crystal, case, method, remark, "log10 of the rate per bond in s⁻¹ (in equilibrium with the gas at 1 bar, 25 °C)"
"hydrogenated amorphous silicon, with 10% H (modelled as H12Si108)", "reaction Si-H + HF → Si-F + H2 of one molecule with one Si-H bond, at one 1.49 Å bond picked as typical, with the attacked Si bonded to 2 H and 2 Si, and the leaving H to 1 Si", transition-state theory on r2SCAN+rVV10, not checked against measurements; a learned potential made the glass; some cells of the glass have a lower form; may be several orders of magnitude too high; no tunnelling or back reaction, -14.5